Simulation summary

[PBEsol] OH-terminated α-cristobalite SiO2(101) with 4.9 single Si-OH groups per nm², band of the Hf-O stretch of O bonded to Hf and Si (mixed with the symmetric Si-Cl stretch of Cl bonded to Si; skeletal bend at Si bonded to three Cl and O; one mode per cell) at the reacting site after the step Hf-O-H* + SiCl4 → Hf-O-SiCl3* + HCl (earlier: HfCl4 binds at O-H and loses Cl as HCl, then H2O replaces the grafted group's Cl with OH, releasing HCl (three times)), 1.6 nm² cell (remark: not checked against measurements; another conformer than in r2SCAN+rVV10; a dipole slope is far from the other methods'; the product may have lower forms): infrared intensity (per cell, field normal to the surface) = 0.2 km/mol